With PBEsol ΔSCF on r2SCAN+rVV10 geometries, we obtain for a surface Si atom (bonded to 2 Si, and to F and N of the adsorbate; 0.4 Å below the adsorbate-free surface's top heavy atom) beside reacted NF3 (split into N (on Si) and 3 × F (on Si)) on clean (100) surface of silicon with p(2×2) ordering of buckled dimers (adsorbed at a surface density of 0.85 × 10¹⁴ per cm²) (remark: other products may be lower) a core-level Si 2p3/2 binding energy (from the vacuum level of the adsorbate-free surface, calibrated to one measured line) of 105.79 eV and a core-level Si 2p3/2 binding-energy shift (relative to the substrate's own line) of 1.45 eV.
Calculations on a surface Si atom (bonded to 3 O, and to S of the adsorbate; 1.4 Å below the adsorbate-free surface's top heavy atom) beside reacted atomic S (turned into HOS (with OH from the slab, on Si)) on α-cristobalite SiO2(101) with 4.9 single silanols per nm² (coverage 0.61 per nm²) with PBEsol ΔSCF on r2SCAN+rVV10 geometries (remark: its lab check passed, but had no case like this; other products may be lower) yield a core-level Si 2p3/2 binding energy (from the vacuum level of the adsorbate-free surface, calibrated to one measured line) of 108.06 eV and a core-level Si 2p3/2 binding-energy shift (relative to the substrate's own line) of -0.34 eV.
With r2SCAN ΔSCF on r2SCAN+rVV10 geometries, we obtain for a surface Si atom (bonded to 4 Ni and Si, and to O of the adsorbate; 0.1 Å below the adsorbate-free surface's top heavy atom) beside reacted Cr(CO)6 (split into C5CrO5 (on Ni and Si) and CO (on Ni)) on pristine (010) facet of Pnma NiSi (smallest lattice constant b) (adsorbed at a surface density of 0.89 × 10¹⁴ per cm²) (remark: its lab check passed, but had no case like this; the thin slab distorts; the surface is metastable, as it has a lower form; other products may be lower) a core-level Si 2p3/2 binding energy (from the Fermi level, calibrated to one measured line) of 100.05 eV, a core-level Si 2p3/2 binding-energy shift (relative to the substrate's own line) of 0.48 eV, an initial-state part of the Si 2p3/2 shift (relative to the substrate's own line) of 0.39 eV and a final-state (screening) part of the Si 2p3/2 shift (relative to the substrate's own line) of 0.09 eV.